First-principles data

compound & symmetry & system & theory & remark & atomic volume [Å^3/atom] \\
\hline
GeSiC2 & P-6m2 & P-6m2 order with 50% unlike pairs & GFN1-xTB (tight binding) & doubtful: it relaxed to a cell whose proportions differ from the given one's by over 8% & 17.6 \\
Ge₇Sn & P3m1, trigonal & +2% biaxial strain in the (0001) plane & PBEsol & - & 25.1 \\
WMoSSe₃ & P3m1, trigonal & - & GFN1-xTB (tight binding) & - & 18.8 \\
NbV₂MoS₆ & R3, rhombohedral & +1.5% biaxial strain in the (0001) plane & MACE-MPA-0 (machine-learned potential) & - & 17.2 \\
Fe₂CoPdNi₄ & C2/m, monoclinic & -1.5% uniaxial strain along [010] & EAM (force field) & - & 11.7 \\
HfWN₂ & P6̄m2, hexagonal & -1% biaxial strain in the (10-10) plane & LDA & - & 10.4 \\
SrCaH₄ & Pmn2₁, orthorhombic & - & PET-OMat-S (machine-learned potential) & - & 13.4 \\
RuCo₃Si₈ & R3̄m, rhombohedral & at 4 GPa & r2SCAN & - & 12.8 \\
Sn₃S₂Se & P3̄m1, trigonal & +0.5% uniaxial strain along [11-20] & r2SCAN & - & 25.3 \\
Au₄Al₅Ga₃ & P4̄2m, tetragonal & P-42m order with 58% unlike pairs & PBE & - & 18.8 \\
In₄PAsSb₂ & Pmm2, orthorhombic & - & PET-OMat-S (machine-learned potential) & - & 32.1 \\
VTiC₂ & P6̄m2, hexagonal & - & MACE-MPA-0 (machine-learned potential) & - & 9.5 \\